According to EAM (force field), Ti1 W5 (Cmmm, No. 65) has a volume of 16.1 Å³/atom. According to LDA, alpha-moly disilicide (remark: doubtful: it includes the strain energy of another functional's geometry) has a formation energy of -0.59 eV/atom. Experimentally, MoSi2 (I4/mmm) has a formation enthalpy of -31.48 kcal/mol (298 K). According to PBE+D3(BJ), ordered Sb2Se1.5Te1.5 (Pm, No. 6) (remark: doubtful: the gap is so narrow that the bands may be inverted) has a hole mass (harmonic mean over directions) of 0.551 m_e. At the LDA level, Mg1 N1 Se3 (R-3, No. 148) shows a density of states within about 0.2 eV of the Fermi level of 0.161 states/eV per atom. According to PBE, Pt3 Se4 Te2 (P3m1, No. 156) has a density of states within about 0.2 eV of the Fermi level of 0.304 states/eV per atom. According to r2SCAN, ordered Zr0.5Ti0.5N (Cmmm, No. 65) has a density of states within about 0.4 eV of the Fermi level of 0.393 states/eV per atom. According to PBE+D3, Cu2SeBr (R3m) has a formation energy of -0.23 eV/atom. According to revPBE+D3(BJ), a (10-10)-oriented wurtzite cadmium monosulfide surface (film thickness 7.1 Å) (remark: doubtful: it includes the strain energy of another functional's geometry) has a surface energy of 0.59 J/m2. According to PET-MAD-S 1.6+D3(BJ) (machine-learned potential), ordered Rb2Se0.75S0.25 (Pm-3m, No. 221) has a bulk modulus of 16 GPa. At the vdW-DF level, an atomically thin sheet of Ga8 S4 Se3 Te1 (remark: doubtful: it includes the strain energy of another functional's geometry) shows a formation energy of -0.53 eV/atom. At the HSE06 level, a (11-20)-oriented Al2 N1 P1 surface (P3m1, No. 156) (film thickness 7.0 Å) shows a computed band gap of 2.40 eV. According to PBEsol, NaLiTaNbO6 (R3) has a mean electronic relative permittivity of 5.285, a long-wavelength refractive index (mean over directions) of 2.299 and a birefringence (extraordinary less ordinary index) of -0.017.